Simulation summary

With r2SCAN + T-matrix and Boltzmann transport, we obtain for a Br_C center in diamond (carbon) (N_defect = 1e20 cm^-3, charge state +1, free-carrier scattering omitted) (remark: this method missed its lab check on dopants that give free carriers) a drop in κ_lat at T = 300 K of 82 % and an additional thermal resistivity at 300 K of 2.0 m K/kW. Calculations on Sb on Ga's site in zinc-blende GaAs (space group F-43m) (charge +1, 1 unpaired electron, no free-carrier scattering, 1e20 defects/cm³) with HSE06 (partly with r2SCAN force constants) + T-matrix and Boltzmann transport (remark: the same calculation in r2SCAN missed its lab check on dopants that give free carriers; the defect's scattering is probably a little low; leaves out scattering by the defect's spin or reorientation; from a small supercell, whose images affect the defect strongly) yield a drop in κ_lat at T = 300 K of 54 % and an additional thermal resistivity at 300 K of 26 m K/kW. Calculations on In on Al's site in alpha-Al2O3 (space group R-3c) (charge -2, In relaxed off the site, no free-carrier scattering, 1e20 defects/cm³, averaged over directions) with r2SCAN + T-matrix and Boltzmann transport (remark: this method missed its lab check on dopants that give free carriers; the defect's scattering is probably a little low; may not be converged in the phonon mesh) yield a drop in κ_lat at T = 300 K of 36 % and an additional thermal resistivity at 300 K of 14 m K/kW. With HSE06 (partly with r2SCAN force constants) + T-matrix and Boltzmann transport, we obtain for an Oᵢ center in zinc-blende gallium phosphide (N_defect = 1e20 cm^-3, charge state -2, free-carrier scattering omitted) (remark: the same calculation in r2SCAN missed its lab check on dopants that give free carriers; the defect's scattering is probably a little low) a drop in κ_lat at T = 300 K of 64 % and an additional thermal resistivity at 300 K of 15 m K/kW. Calculations on an As_Ga center in indium gallium zinc oxide (ZnInGaO₄) (space group No. 160) (modeled as ordered, 1 x 10^20 defects per cm^3 of charge +2, ignoring phonon scattering by free carriers, mean over all directions) with HSE06 (partly with r2SCAN force constants) + T-matrix and Boltzmann transport (remark: the same calculation in r2SCAN missed its lab check on dopants that give free carriers; the defect's scattering is probably a little low; the real, disordered material conducts heat much less well; probably a little high, from the phonon mesh) yield a drop in κ_lat at T = 300 K of 11 % and an additional thermal resistivity at 300 K of 4.7 m K/kW. Calculations on an Y_Ga center in alpha-gallium oxide (space group No. 167) (neutral defects, 1 × 10²⁰ cm⁻³, directionally averaged) with HSE06 (partly with r2SCAN force constants) + T-matrix and Boltzmann transport (remark: the same calculation in r2SCAN missed its lab check) yield a drop in κ_lat at T = 300 K of 10 % and an additional thermal resistivity at 300 K of 7.8 m K/kW. Calculations on a Sb_C center in 4H-silicon carbide (space group No. 186) (4H structure, orientationally averaged, h site of the C sublattice, charge-neutral, 1 unpaired spin, 1×10²⁰ defects per cm³) with HSE06 (partly with r2SCAN force constants) + T-matrix and Boltzmann transport (remark: the same calculation in r2SCAN missed its lab check; leaves out scattering by the defect's spin or reorientation; from a small supercell, whose images affect the defect strongly) yield a drop in κ_lat at T = 300 K of 68 % and an additional thermal resistivity at 300 K of 4.6 m K/kW. With r2SCAN + T-matrix and Boltzmann transport, we obtain for Y on Si's site in zinc-blende GeSi (space group F-43m) (ordered model, charge +1, Y relaxed off the site, no free-carrier scattering, 1e20 defects/cm³) (remark: this method missed its lab check on dopants that give free carriers; rough, as its electronic state depends on the k-points; the real, disordered material conducts heat much less well; sensitive to a small gap between the defect's levels) a drop in κ_lat at T = 300 K of 77 % and an additional thermal resistivity at 300 K of 26 m K/kW. Calculations on a Niᵢ center in wurtzite aluminum nitride (1 × 10^20 defects per cm^3, each with charge +2 and 2 unpaired electrons, no scattering by free carriers, mean over crystal directions) with PBEsol (partly with r2SCAN force constants) + T-matrix and Boltzmann transport (remark: the same calculation in r2SCAN missed its lab check on dopants that give free carriers; the defect's scattering is probably a little low; leaves out scattering by the defect's spin or reorientation) yield a drop in κ_lat at T = 300 K of 56 % and an additional thermal resistivity at 300 K of 4.1 m K/kW. With r2SCAN + T-matrix and Boltzmann transport, we obtain for a Si_Hf center in monoclinic hafnium oxide (space group No. 14) (neutral, Si relaxed off-center, defect concentration 1 × 10²⁰ cm⁻³, directionally averaged) (remark: this method missed its lab check; the host's anharmonic force constants fit less well than usual) a drop in κ_lat at T = 300 K of 26 % and an additional thermal resistivity at 300 K of 26 m K/kW. With r2SCAN + T-matrix and Boltzmann transport, we obtain for a Sb_As center in zinc-blende indium arsenide (neutral charge state, defect density 1×10²⁰ cm⁻³) (remark: this method missed its lab check; the host's gap nearly or wholly closes in this functional) a drop in κ_lat at T = 300 K of 19 % and an additional thermal resistivity at 300 K of 9.8 m K/kW. With PBEsol (partly with r2SCAN force constants) + T-matrix and Boltzmann transport, we obtain for a B_Al center in zinc-blende aluminum arsenide (space group No. 216) (neutral charge state, defect density 1×10²⁰ cm⁻³) (remark: the same calculation in r2SCAN missed its lab check) a drop in κ_lat at T = 300 K of 37 % and an additional thermal resistivity at 300 K of 8.2 m K/kW. Calculations on a Liᵢ center in wurtzite zinc oxide (space group No. 186) (direction-averaged, q = +1, n_def = 1e20 cm⁻³, carrier-phonon scattering not included) with r2SCAN + T-matrix and Boltzmann transport (remark: this method missed its lab check on dopants that give free carriers; the defect's scattering is probably a little low) yield a drop in κ_lat at T = 300 K of 24 % and an additional thermal resistivity at 300 K of 6.4 m K/kW. Calculations on a Ta_Sn center in rutile tin dioxide (space group No. 136) (direction-averaged, q = +1, n_def = 1e20 cm⁻³, carrier-phonon scattering not included) with HSE06 (partly with r2SCAN force constants) + T-matrix and Boltzmann transport (remark: the same calculation in r2SCAN missed its lab check on dopants that give free carriers; the defect's scattering is probably a little low) yield a drop in κ_lat at T = 300 K of 21 % and an additional thermal resistivity at 300 K of 5.5 m K/kW. With r2SCAN + T-matrix and Boltzmann transport, we obtain for a B_Si center in silicon-I (N_defect = 1e20 cm^-3, charge state -1, free-carrier scattering omitted) (remark: this method missed its lab check on dopants that give free carriers) a drop in κ_lat at T = 300 K of 22 % and an additional thermal resistivity at 300 K of 1.7 m K/kW. Calculations on a Cl_N center in boron nitride (BN) (space group No. 216) (net charge +1, 1 unpaired e⁻, 1E20 defects/cc, free-carrier scattering omitted) with PBEsol (partly with r2SCAN force constants) + T-matrix and Boltzmann transport (remark: the same calculation in r2SCAN missed its lab check on dopants that give free carriers; the defect's scattering is probably a little low; leaves out scattering by the defect's spin or reorientation; rough, as a distortion around the defect is nearly unstable; rough, as it relaxed to another structure than r2SCAN's; that move may be an artifact of one k-point) yield a drop in κ_lat at T = 300 K of 63 % and an additional thermal resistivity at 300 K of 2.0 m K/kW.